Computed values

Within r2SCAN on HSE06 geometries, a Mn substitutional on Hf (Mn$_{Hf}$) in hafnon (HfSiO$_4$) (charge +2, spin 5/2, about Cs symmetry, nucleus: Si with 4 O at 1.60 to 1.64 Å, 3.51 Å from the atom with the most spin) is found to have a net spin on the atom (in its Voronoi cell) of -0.016 electrons. Within PBEsol on HSE06 geometries, the Y–H complex (Y$_{Zr}$–H$_{i}$) in m-ZrO$_2$ (charge -1, spin 1/2, about C1 symmetry, nucleus: Zr with 7 O at 2.05 to 2.29 Å, 5.7 Å from the atom with the most spin) (remark: not checked against measurements; this charge is never the stable one) is found to have a quadrupole coupling eQVzz/h of ⁹¹Zr of -24.8 MHz. The reaction Al-O + HCl → Al-Cl + H-O of one molecule with one Al-O bond in amorphous Al3O3N (at one 1.76 Å bond picked as typical, with the attacked Al bonded to 2 O and 2 N, and the leaving O to 3 Al at angles of 93° and 137° to the bond) was studied in transition-state theory on r2SCAN+rVV10 (remark: not checked against measurements; a learned potential made the glass; other bonds change too; the attacked bond doesn't fully break; no tunnelling or back reaction), where its log10 of the prefactor in s⁻¹ (including the zero-point term, 25 °C) equals 13.7, its log10 of the prefactor in s⁻¹ (including the zero-point term, 400 °C) equals 13.3 and its log10 of the prefactor in s⁻¹ (including the zero-point term, 900 °C) equals 13.2. The reaction O-Hf(OiPr)3* → O-HfH(OiPr)2* + Me2C=O (β-hydride elimination; following O-H* + Hf(OiPr)4 → O-Hf(OiPr)3* + iPrOH; the grafted Hf is bonded to one O and one OH of the surface) on α-cristobalite SiO$_2$(101) with a single-silanol density of 4.9 nm⁻² (1.63 nm² supercell) was studied in transition-state theory on rev-vdW-DF2//r2SCAN+rVV10 (remark: not checked against measurements; the products lie above the transition state), where its log10 of the rate constant of crossing the barrier in s⁻¹ (100 °C) equals -7.1, its log10 of the rate constant of crossing the barrier in s⁻¹ (200 °C) equals -2.8, its log10 of the rate constant of crossing the barrier in s⁻¹ (300 °C) equals 0.0 and its log10 of the rate constant of crossing the barrier in s⁻¹ (400 °C) equals 2.0.